Calculated properties

r2SCAN with spin–orbit coupling gives SnIn2S4 [No. 62] a hole-band spin splitting of 0.00 meV, a spin-splitting parameter α of the valence band of 0.00 eV Å, a spin-orbit-induced spin splitting in the conduction band of 0.00 meV and a spin-splitting strength α in the conduction band of 0.00 eV Å.
r2SCAN with spin–orbit coupling gives HgAg2SiTeS3 [No. 8] a hole-band spin splitting of 16 meV, a spin-orbit-induced spin splitting in the conduction band of 19 meV and a spin-splitting strength α in the conduction band of 0.57 eV Å.
r2SCAN with spin–orbit coupling predicts that hexagonal Ga2S3 has a hole-band spin splitting of 0.00 meV and a spin-orbit-induced spin splitting in the conduction band of 0.00 meV.
r2SCAN with spin–orbit coupling predicts that C9H13ClN2O6 [No. 4] has a hole-band spin splitting of 0.00 meV and a spin-orbit-induced spin splitting in the conduction band of 0.00 meV.
r2SCAN with spin–orbit coupling gives Na4BaBi2 [R-3m] a hole-band spin splitting of 0.00 meV, a spin-splitting parameter α of the valence band of 0.00 eV Å, a spin-orbit-induced spin splitting in the conduction band of 0.00 meV and a spin-splitting strength α in the conduction band of 0.00 eV Å.
r2SCAN with spin–orbit coupling gives AuRbSeS2 [No. 15] a hole-band spin splitting of 0.00 meV, a spin-splitting parameter α of the valence band of 0.00 eV Å, a spin-orbit-induced spin splitting in the conduction band of 0.00 meV and a spin-splitting strength α in the conduction band of 0.00 eV Å.
r2SCAN with spin–orbit coupling predicts that KPbBr3 [R3c] has a hole-band spin splitting of 14 meV, a spin-splitting parameter α of the valence band of 0.39 eV Å, a spin-orbit-induced spin splitting in the conduction band of 150 meV and a spin-splitting strength α in the conduction band of 1.2 eV Å.
r2SCAN with spin–orbit coupling predicts that C18H32CdN6O8 [No. 5] has a hole-band spin splitting of 3 meV and a spin-orbit-induced spin splitting in the conduction band of 0.00 meV.